Simulation summary

Calculations on the reaction [CH3O]* + Ru(PhEt)(Et-chd) → [CH3O]Ru(PhEt)* + Et-chd (Ru(PhEt)(Et-chd) = (1-ethyl-1,4-cyclohexadiene)(ethylbenzene)ruthenium) at a full inhibitor layer of trimethoxy(propyl)silane (bound by Si(nPr)(OMe)3 → SiC5H13O2* + CH3O*; 1.7 per nm²), less one molecule per cell, on bare TiN(100) (1.78 nm² cell, gas at 10 Pa) with transition-state theory on rev-vdW-DF2//r2SCAN+rVV10 (remark: not checked against measurements; a spectator ligand has slipped on or left its metal; from a constrained structure, not a true saddle; with estimated vibrations) yield a log10 of the rate constant of the reaction from the adsorbed state in s⁻¹ (250 °C) of -14.3. With transition-state theory on optB88-vdW//r2SCAN+rVV10, we obtain for the reaction N-H* + MoCp2H2 → N-MoH(C5H5)2* + H2 (MoCp2H2 = bis(cyclopentadienyl)dihydridomolybdenum) at a full inhibitor layer of acetic acid (bound by AcOH + NH2* → C2H3O2* + NH3; 4.3 per nm²), less one molecule per cell, on amorphous Si3N4 with 4.3 NH2 and 4.3 NH per nm² (1.16 nm² cell, gas at 10 Pa) (remark: not checked against measurements; a structure isn't fully relaxed; from a constrained structure, not a true saddle; its edge-sharing tetrahedra may be unusually reactive; one patch of a glass that a learned potential made; the slab has a lower form; with estimated vibrations) a log10 of the rate constant of the reaction from the adsorbed state in s⁻¹ (250 °C) of -18.9.